Computed values

According to HSE06@PBE, a sheet of In2SeS (R3m) (2 layers) has a calculated energy gap of 1.8 eV. According to PBEsol+D3(BJ), the neutral point defect V<sub>Zn</sub> in ordered Mg<sub>0.8</sub>Zn<sub>0.2</sub>O (R-3m, no. 166) (40-atom cell, μ<sub>i</sub> = μ<sub>i</sub>(pure element)) (remark: doubtful: it includes the strain energy of another functional's geometry) has a formation energy of 6.5 eV. At the GGA-PBEsol level, a (11-20) slab of TiP-type HfP (film thickness 9.1 Å) shows a surface energy per unit area of 2.0 J/m2. According to DFT-LDA, a 2D form of MoTaSe<sub>3</sub>S has a near-Fermi-level density of states (DOS, window half-width ≈ 0.4 eV) of 0.513 states/eV per atom and a ΔE<sub>mix</sub> vs. isostructural 2D TaMoSe<sub>4</sub> and 2D TaMoS<sub>4</sub> of -10.59 meV per atom. At the PET-OMat-S (machine-learned potential) level, the point defect Sn<sub>Y</sub> in YF<sub>3</sub> (Pm-3m, no. 221) (1/8 substitution) shows a substitution energy E<sub>sub</sub> of 7.8 eV. According to SevenNet-l3i5+D3(BJ) (machine-learned potential), the neutral point defect Al<sub>In</sub> (6-fold site) in AlIn<sub>2</sub>ScO<sub>6</sub> (Cm, no. 8) (30-atom cell, μ<sub>i</sub> = μ<sub>i</sub>(pure element)) has a formation energy of -3.1 eV. At the SevenNet-0 (machine-learned potential) level, the neutral point defect V<sub>Si</sub> (site 3 of 5) in GeSi<sub>5</sub>C<sub>6</sub> (P3m1, no. 156) (48-atom cell, μ<sub>i</sub> = μ<sub>i</sub>(pure element)) shows a formation energy of 8.2 eV. At the GGA-PBEsol level, the (100) surface of WGeSi (P4/nmm) (8.1 Å film) shows a surface energy per unit area of 2.5 J/m2. According to GGA-PBEsol, a (10-10) slab of Nb<sub>2</sub>C (P-3m1, no. 164) (film thickness 10.8 Å) has a near-Fermi-level density of states (DOS, window half-width ≈ 0.2 eV) of 0.688 states/eV per atom. According to WC, TaWMoP3 (Amm2) (remark: doubtful: it includes the strain energy of another functional's geometry) has a ΔH<sub>f</sub> of -0.7 eV per atom. According to rev-vdW-DF2, Ta at the Nb position in NbWTe4 (P-6m2, No. 187) (x_Ta = 25%) (remark: doubtful: the cells may differ in a second way, such as a distortion that only some of them made, so their differences needn't come from the stated change) has a near-Fermi-level density of states (DOS, window half-width ≈ 0.4 eV) of 0.453 states/eV per atom. At the GGA-PBE level, the (11-20) surface of ZnSiSb2 (P3m1) (8.6 Å film) shows a surface energy per unit area of 0.3 J/m2. At the GGA-PBE level, a (110) slab of Pd (film thickness 12.5 Å) shows a near-Fermi-level density of states (DOS, window half-width ≈ 0.2 eV) of 2.310 states/eV per atom. According to PBE+D3(BJ), TiSn2S6 (P-3m1) has an a-axis lattice constant of 3.581 Å and a lattice constant c of 17.19 Å. In the lab, ZnS (phase not stated) shows an ionisation energy of 7.5 eV. At the optB86b-vdW level, the (10-10) surface of wurtzite ZnS (P63mc) (9.8 Å film) shows an E<sub>vac</sub> − E<sub>VBM</sub> of 6.1 eV. At the r²SCAN level, the (311) surface of PdAl2 (Fm-3m) (3.6 Å film) shows an average nearest-neighbour interatomic distance of 2.428 Å, a slab thickness between the outermost nuclei of 2.331 Å and a shortest interatomic contact of 2.392 Å. According to GGA-PBE, NiAs-type BiNi has a near-Fermi-level density of states (DOS, window half-width ≈ 0.2 eV) of 0.659 states/eV per atom and an average Fermi velocity of 5.882 10⁵ m/s. At the WC level, a (111) slab of Fe (Fm-3m, no. 225) (film thickness 11.8 Å) (remark: doubtful) shows a near-Fermi-level density of states (DOS, window half-width ≈ 0.2 eV) of 1.978 states/eV per atom. According to HSE06@PBE, a (110) slab of rock salt BaTe (film thickness 17.5 Å) has a calculated direct band gap of 2.033 eV. At the r²SCAN level, Br substituting for S in Zn2SSe (P3m1) (under +1% of biaxial strain in the (0001) plane, 1 in 9) shows a calculated largest E<sub>g</sub> near the Fermi energy of 1.869 eV and a calculated occupied-unoccupied gap of 0.000 eV. According to r²SCAN, ordered Sn<sub>0.5</sub>Ge<sub>0.5</sub>Te (Cm, no. 8) (remark: doubtful: it includes the strain energy of another functional's geometry) has a ΔH<sub>f</sub> of -0.1 eV per atom. At the DFT-LDA level, a (110) slab of HgCs<sub>2</sub>O<sub>2</sub> (I4/mmm, no. 139) (film thickness 9.6 Å) shows an E<sub>vac</sub> − E<sub>VBM</sub> of 3.9 eV. According to r²SCAN, a (0001) slab of Zr<sub>3</sub>C<sub>2</sub> (R-3c, no. 167) (film thickness 8.0 Å) has a near-Fermi-level density of states (DOS, window half-width ≈ 0.4 eV) of 0.844 states/eV per atom. At the GGA-PBE level, Hf<sub>4</sub>Zn<sub>2</sub>CaSnO<sub>12</sub> (Immm, no. 71) (remark: doubtful: it includes the strain energy of another functional's geometry) shows a ΔH<sub>f</sub> of -2.8 eV per atom.